Calculated properties

Compound & Symmetry & System & Theory & Remark & Result & measured \\
\hline
tetragonal Li4OS & P4/mmm, #123 & - & PET-MAD-S 1.6 (machine-learned potential) & doubtful: the cell and its end members may not have kept one structure & energy of mixing from Li2O and Li2S in the Fm-3m structure 134.8 meV/atom & - \\
Ga2AlP2N & I-4m2 & - & DFT (LDA) & - & bulk modulus 115 GPa & - \\
tetragonal ordered Cd0.5Zn0.5Se & P-4m2, #115 & - & DFT-PBEsol & - & volume 25.2 Å³/atom & - \\
chalcopyrite Ga0.5Al0.5N & - & - & DFT (LDA) & - & volume 10.7 Å³/atom & - \\
rutile GeO2 & P42/mnm & - & HSE06@PBE & - & calculated band gap 3.41 eV & optical gap = 5.35 eV (rutile, direct-allowed transition) \\
tetragonal Ga3Ta & I4/mmm, #139 & - & DFT-r2SCAN & doubtful & Drude plasma energy (in the basal plane) 2.477 eV & - \\
rutile stannic oxide & P4_2/mnm, #136 & at 6 GPa & GLLB-SC & - & electron effective mass 0.26 m_e & SnO2 (P42/mnm) at ambient pressure: electron mass = 0.3 m_e (density-of-states) \\
L12 Cu3Pd & Pm-3m, #221 & - & LAK & doubtful: it includes the strain energy of another functional's geometry & formation energy -0.06 eV/atom & - \\